Computed values

| crystal | space group | system | functional | remark | result |
|---|---|---|---|---|---|
| clean TiN(100) | - | S atom (bonded to 2 C, and to Ti of the surface) of intact adsorbed thiophene, coverage = 0.86/nm2 | r²SCAN ΔSCF on r²SCAN+rVV10 geometries | not checked against measurements | core-level S 2p3/2 binding-energy shift (relative to S bonded to 2 C in gaseous thiophene, after adding the adsorbate-free surface's work function) -4.02 eV; initial-state part of the S 2p3/2 shift (relative to S bonded to 2 C in gaseous thiophene, after adding the adsorbate-free surface's work function) -1.25 eV; final-state (screening) part of the S 2p3/2 shift (relative to S bonded to 2 C in gaseous thiophene, after adding the adsorbate-free surface's work function) -2.77 eV |
| LuAl₂ | Fd-3m | off-center Cl on the Al site | RPBE | not checked against measurements | ΔE_f relative to the most stable Cl site (Al-rich limit set by E_f = 0 for a native defect) 1.65 eV; ΔE_f relative to the most stable Cl site (Lu-rich limit set by E_f = 0 for a native defect) 0.00 eV; formation energy relative to the most stable Cl site, at the midpoint of the chemical potential range 0.17 eV |
| Ag replacing Ti at the (011) twin boundary in C54-phase TiSi₂ | - | solute coverage of one atom per 1.13 nm², a < b < c setting | DFT-PBEsol | not checked against measurements | solute segregation energy to the energetically preferred site from a substitutional site in bulk TiSi₂ (negative if bound) -0.47 eV |
| ScRh₃Si₇ (scandium rhodium silicide) | R3̄c, no. 167 | r²SCAN geometry | r²SCAN with spin–orbit coupling | - | Fermi velocity averaged over the Fermi surface 3.94 ×10⁵ m/s |
| 4H-SiC | P6₃mc, no. 186 | scandium on the carbon site (ScC), polytype 4H, h site, charge q = +1, relaxed off-site into a configuration resembling Sc_i–V_C, free-carrier scattering omitted, directional average | PBEsol (partly with r²SCAN force constants) + T-matrix and Boltzmann transport | the same calculation in r2SCAN missed its lab check on dopants that give free carriers; the defect's scattering is probably a little low; from a small supercell, whose images affect the defect strongly | lattice thermal conductivity κ_L (300 K, 1e17 defects/cm³) 424 W/m·K; lattice thermal conductivity (LTC) with 1 × 10^18 defects/cm^3 at room temperature 409 W/m·K; 300 K lattice thermal conductivity at a defect density of 1E19 cm-3 321 W/m·K; k_ph (300 K, defect conc. 1e20 cm⁻³) 164 W/m·K |
| amorphous In-Ga-Zn oxide (In:Ga:Zn = 3:1:2) | - | O atom (bonded to 3 In and 1 Ga; 2.16 Å from the defect) at an O vacancy holding one H (charge +1; as H on metal; the missing O was bonded to 4 In; nearest metals In at 2.0 Å, In at 2.3 Å, In at 2.4 Å, In at 2.4 Å and In at 3.4 Å) | DFT (r2SCAN) | not checked against measurements; a learned potential made the glass; the structure isn't a minimum in HSE06; includes a lasting rearrangement of the glass; without the cell's charged background, about 0.2 eV higher per unit of positive charge; with the core hole its sign may differ | initial-state chemical shift of the O 1s binding energy from its mean in the defect-free film 0.48 eV; initial-state O 1s core-level shift (CLS) from the same atom's binding energy in the pristine structure -0.13 eV |
| (1̄11) surface of β-ZrF₄ | - | reaction Zr(CH3)* + 3 F* → Zr vacancy + ZrF3(CH3)(g) at a top Zr atom (originally bonded to 6 F), 1.80 nm^2 surface supercell | ωB97M-V//r²SCAN+rVV10 | not checked against measurements | energy change on desorption of the etch product 2.63 eV |
| CoCl₂ surface with (101̄4) orientation | - | reaction Co(TMEDA)* + 2 Cl* → Co vacancy + CoCl2(TMEDA)(g) (TMEDA = tetramethylethylenediamine) at a top Co atom (originally bonded to 5 Cl), 1.49 nm^2 surface supercell | rev-vdW-DF2//r²SCAN+rVV10 | not checked against measurements | energy change on desorption of the etch product 1.45 eV |
| amorphous Ti₃₇Al₂₇C₃₆ with one added W atom | - | inserted into the largest voids, then relaxed, average over sites | DFT (r2SCAN) | a learned potential made the glass | magnetic moment of W at the saddle point of the jump with the lowest migration barrier 0.0 Bohr magnetons; d_min(W–X), X = any atom, at the lowest-energy-barrier saddle point 2.22 Å |
| gaseous HfMeCl3 | - | name: trichloro(methyl)hafnium | binary-encounter-Bethe (BEB) theory on Hartree-Fock orbitals with an ωB97M-V threshold | not checked against measurements; Hartree-Fock's electronic state may differ from DFT's | total electron-impact ionization cross section Q_ion(12 eV) 0.136 Å²; total electron-impact ionization cross section Q_ion(15 eV) 1.41 Å²; total electron-impact ionization cross section Q_ion(20 eV) 5.41 Å²; total electron-impact ionization cross section Q_ion(30 eV) 10.5 Å²; total electron-impact ionization cross section Q_ion(50 eV) 14.6 Å²; total electron-impact ionization cross section Q_ion(70 eV) 15.4 Å² |
| alpha-quartz SiO2 | P3221 | interstitial F, charge 0, spin 1/2, about C1 symmetry, nucleus: O with 2 Si at 1.61 to 1.62 Å, 2.21 Å from the atom with the most spin | PBEsol on HSE06 geometries | - | ¹⁷O isotropic hyperfine coupling constant -67.1 MHz; ¹⁷O dipolar hyperfine coupling T (A∥ = a_iso + 2T) -31.3 MHz; ¹⁷O C_Q -4.43 MHz; local spin population from Voronoi analysis 0.193 electrons |
| adsorbed layer of CN on Si-terminated MnP-type RhSi(011), indexed with b < a < c | - | cell cross-section 1.58 nm^2 | RPBE//rev-vdW-DF2 | not checked against measurements | ΔE_f per adsorbate at θ = 0.6 nm⁻² (ref. CH₄(g), NH₃(g), H₂(g)) 2.70 eV; ΔE_f per adsorbate at θ = 2.5 nm⁻² (ref. CH₄(g), NH₃(g), H₂(g)) 2.87 eV; ΔE_f per adsorbate at θ = 5.1 nm⁻² (ref. CH₄(g), NH₃(g), H₂(g)) 3.12 eV; ΔE_f per adsorbate at θ = 10.1 nm⁻² (ref. CH₄(g), NH₃(g), H₂(g)) 3.32 eV |
| α-AlF₃ (011̄2) surface with one additional AlF₃ unit on it | - | reaction AlI2* + F* + SiI4(g) → AlI3* + SiFI3(g) at the added Al atom (originally bonded to 5 F), 1.92 nm^2 surface supercell | RPBE//r²SCAN+rVV10 | not checked against measurements; a state may be metastable | ΔE_rxn for the ligand-uptake step 0.16 eV |
| bare CoSi2(111), ending in a Si-Co-Si trilayer | - | C atom (bonded to 3 H and Si; one of 2 alike) of intact adsorbed SiMe2(NMe2)2, coverage 0.91 per nm² | r²SCAN+rVV10 | - | C–H bond length 1.09 Å; C–Si bond length 1.86 Å; vertical position with respect to the top non-H surface atom prior to adsorption 3.0 Å |
| bare a-Al₂O₃ slab | - | reaction AlCl3(PMe3)2* + 3 H* (on O) → Al vacancy holding 3 H + AlCl3(PMe3)2(g) at a top Al atom (originally bonded to 3 O), 1.11 nm^2 surface supercell | ωB97M-V//r²SCAN+rVV10 | not checked against measurements; a state may be metastable; one patch of a glass that a learned potential made | energy change on desorption of the etch product 1.84 eV |
| vanadium–antimony neutral-atom pair in isolation | - | lowest electronic state found, relative to the separated-atom limit | scalar-relativistic MP2 | not checked against measurements | interaction potential at an internuclear distance of 0.25 Å 11849.9 eV; interaction potential at an internuclear distance of 0.3 Å 7621.2 eV; interaction potential at an internuclear distance of 0.35 Å 5138.3 eV; interaction potential at an internuclear distance of 0.4 Å 3602.6 eV; interaction potential at an internuclear distance of 0.45 Å 2613.9 eV; interaction potential at an internuclear distance of 0.5 Å 1937.5 eV |